With r2SCAN, we obtain for K2Ba2O3 (R-3m) a shear modulus of 22 GPa and an E-modulus of 55 GPa. Calculations on NiRu3Al4 (Pmmm) with r2SCAN yield a shear modulus of 121 GPa and an E-modulus of 303 GPa. With r2SCAN, we obtain for Y4HfN5 (I4) a shear modulus of 138 GPa and an E-modulus of 331 GPa. Calculations on LaFe2Al8 (Pbam) with r2SCAN yield a shear modulus of 76 GPa and an E-modulus of 181 GPa. As measured, Fe (Im-3m) has a shear modulus of 82 GPa (α bcc) and a Young's modulus of 197 GPa (298 K). Calculations on bcc iron with r2SCAN yield a shear modulus of 66 GPa and an E-modulus of 177 GPa. With r2SCAN, we obtain for Zr6ZnBi2 (P-62m) a shear modulus of 58 GPa and an E-modulus of 148 GPa. Calculations on rubidium metatitanate (Cmce) with r2SCAN yield a shear modulus of 17 GPa and an E-modulus of 43 GPa. Calculations on Nd2Mg (Cmcm) with r2SCAN yield a shear modulus of 20 GPa and an E-modulus of 51 GPa. With r²SCAN+rVV10, we obtain for BaIBr (Pnma) a shear modulus of 14 GPa and an E-modulus of 37 GPa. With PBEsol, we obtain for Ca3Ni2Sn7 (Cmmm) a shear modulus of 22 GPa and an E-modulus of 60 GPa. Calculations on La7PBr12 (R-3) with r²SCAN+rVV10 yield a shear modulus of 11 GPa and an E-modulus of 28 GPa. With r2SCAN, we obtain for Ti4AlN2 (Cmcm) a shear modulus of 120 GPa and an E-modulus of 295 GPa. Calculations on PbNd2Si2Se8 (Cc) with r²SCAN+rVV10 yield a shear modulus of 16 GPa and an E-modulus of 43 GPa. Calculations on ZrCu2Al5 (I4/mmm) with r2SCAN yield a shear modulus of 79 GPa and an E-modulus of 194 GPa. With r²SCAN+rVV10, we obtain for alpha-germanium selenide a shear modulus of 20 GPa and an E-modulus of 49 GPa. Calculations on Sr3Pt4Cd7 (Immm) with r2SCAN yield a shear modulus of 22 GPa and an E-modulus of 59 GPa.